compound  symmetry  case  method  remark  result
the reaction CHCCHCO* → CCCHCO* + H* on Si-terminated CoSi2(111)  -  -  optB88-vdW//rev-vdW-DF2  the same calculation in rev-vdW-DF2 missed its lab check  activation barrier from the adsorbed reactant 1.49 eV; energy of the transition state relative to the gas-phase reactant -1.54 eV
a-InGaZnO (In:Ga:Zn = 1:3:2)  -  O atom (bonded to 1 In and 2 Ga; 3.64 Å from the defect) at an O vacancy holding one H (charge -1; as H on metal; the missing O was bonded to 3 Ga; nearest metals Ga at 1.6 Å, Ga at 1.8 Å, Ga at 2.1 Å, Ga at 3.4 Å and Ga at 3.6 Å)  HSE06 on r²SCAN geometries  such values missed their lab check; a learned potential made the glass; metals trap two of the electrons, and in HSE06 such forms are almost never as stable as charge +1  quadrupole coupling C_Q of ¹⁷O 2.50 MHz
the reaction HBr* + O* → OH* + Br* on Si-terminated Mo5Si3(110)  -  -  harmonic transition-state theory on r²SCAN+rVV10//rev-vdW-DF2  the same calculation in rev-vdW-DF2 missed its lab check on barriers  log10 of the forward rate constant in s⁻¹ (200 °C, per site at unit coverages) 11.6; log10 of the forward rate constant in s⁻¹ (300 °C, per site at unit coverages) 11.7; log10 of the forward rate constant in s⁻¹ (400 °C, per site at unit coverages) 11.8; log10 of the backward rate constant in s⁻¹ (300 °C, per site at unit coverages) 1.5
CNH2(ad) → CNH(ad) + H(ad) on β-Mo2N(001) (Mo/N-terminated)  -  -  r²SCAN+rVV10//rev-vdW-DF2  the same calculation in rev-vdW-DF2 missed its lab check  activation barrier from the adsorbed reactant 1.36 eV
CH2CC/Ni(111) adsorption system  -  -  rev-vdW-DF2  -  shortest bond from adsorbate C to surface Ni 1.82 Å; longest C-C bond length within the adsorbate 1.41 Å; C-H bond length within the adsorbate 1.09 Å
gas-phase dissociative ionization e⁻ + HfMeF → HfF⁺ + CH3 + 2 e⁻  -  -  PBE0-D3(BJ)//ωB97X-D3(BJ)  not checked against measurements; the spin-orbit correction may lower a closed shell slightly too much  thermochemical threshold energy at 0 K 10.00 eV
gas-phase reaction SiH3(OPh) → SiH2 + phenol  -  -  CCSD(T)//PBE0-D3(BJ)  not checked against measurements  activation enthalpy at 298 K (one step) 328.9 kJ/mol
an adatom of S on free-standing monolayer 2H-MoSe2  -  -  dielectric-dependent range-separated hybrid r²SCAN  the defect holds the carrier little better than the perfect sheet does; such values missed their lab check  transition level above valence band (0/-1) 2.45 eV; transition level below conduction band (0/-1) -0.02 eV; transition level relative to the vacuum level (0/-1) -3.53 eV
gaseous TaCl5(PMe3)  -  name: pentachloro(trimethylphosphine)tantalum  ωB97M-V//ωB97X-D3(BJ)  -  Ta 5d share of the extra electron's orbital in the relaxed anion 69 %; Cl 3p share of the extra electron's orbital in the relaxed anion 23 %; share of the extra electron's orbital in the relaxed anion that lies outside the free atoms' occupied shells 7 %; root-mean-square radius of the extra electron's orbital in the relaxed anion 1.8 Å
amorphous HfO2 with 6.7 OH per nm²  -  reaction [C4H9S]* + Hf(OtBu)4 → OtBu* + [C4H9S]Hf(OtBu)3 (Hf(OtBu)4 = tetrakis(tert-butoxo)hafnium) at a full inhibitor layer of butanethiol (bound by BuSH + OH* → C4H9S* + H2O; 3.3 per nm²), 1.19 nm² cell  optB88-vdW//r²SCAN+rVV10  not checked against measurements; one patch of a glass that a learned potential made; the separated products may be too high  reaction energy (from the separated reactants to the separated products) 0.36 eV
pseudomorphic Ni on Au(110)  -  -  rev-vdW-DF2  the same calculation in r2SCAN+rVV10 missed its lab check on wetting; includes a change of the substrate itself; a form with a torn or sheared substrate is lower  energy per atom to add monolayer 1 from the unstrained bulk metal (negative if it wets) 0.72 eV; change in surface energy from the first monolayer, against the bulk metal 0.95 J/m²; energy per atom to bury the first monolayer under the substrate's top layer -0.14 eV
bare Ru(0001) surface  -  full inhibitor layer of (3-aminopropyl)triethoxysilane (bound by APTES → SiC9H22NO3* + ½ H2), 1.57 nm² supercell, coverage of 1.3 molecules/nm²  RPBE//r²SCAN+rVV10  r2SCAN+rVV10 missed its lab check on layers' densities and losses  mean reaction energy per molecule 1.07 eV; reaction energy of putting back the most weakly held molecule 1.64 eV
t-phase HfO2 (space group P42/nmc) with 12.5 cation% La and 6.25 cation% W  -  unstressed, disorder represented by a single Hf26La4W2O64 quasirandom cell  DFT (r2SCAN)  not checked against measurements; the tetragonal cell is distorted, and is tetragonal only on average  shortest edge of the pseudocubic cell 5.136 Å; middle edge of the pseudocubic cell 5.150 Å; longest edge of the pseudocubic cell 5.341 Å
TiC  #225  solute Cu atoms, chemical potentials bounded by the elemental phases or spontaneous vacancy formation, competing compounds not considered  PBEsol on r²SCAN geometries  not checked against measurements  equilibrium activation energy of diffusion as an interstitial, from its most stable site (Ti-rich) 5.01 eV; equilibrium activation energy of diffusion as an interstitial, from its most stable site (C-rich) 4.34 eV
the gas-phase dissociative ionization e⁻ + AlH3(PH3) → AlH3⁺ + PH3 + 2 e⁻  -  -  PBE0-D3(BJ)//ωB97X-D3(BJ)  not checked against measurements  thermochemical threshold energy at 0 K 10.89 eV
Si(001)-(2×1):Cl at an in-plane strain of +1.5%  -  reaction Sn (second layer) + Si (top layer) → Sn (top layer) + Si (second layer) (direct exchange between the top two layers; the two bonded atoms swap places directly, with no adatom or vacancy to help), 2.44 nm² supercell  rev-vdW-DF2//r²SCAN+rVV10  not checked against measurements  activation barrier 3.01 eV; reverse barrier 2.97 eV